First-principles data

At the r²SCAN level, calcite-type AlBO3 shows a shear modulus of 153 GPa and a Young's modulus of 375 GPa.